[PET-OMat-S (machine-learned potential)] SrMnSO₂ [P4/mmm] (remark: not the ground state): C44 = 18.69 GPa, ν (Hill average) = 0.289, isotropic aggregate V_P = 5.400 km/s, transverse acoustic velocity v_T in polycrystalline form = 2.940 km/s, Debye temperature derived from elastic moduli = 391.3 K
[PBEsol] AgInPI [R3m]: ρ = 6.633 g/cc, avg. NN distance r_NN = 2.750 Å, unit cell dimension a = 4.011 Å, c = 20.51 Å, mean bond length between the Ag site and its 6 nearest neighbours = 2.868 Å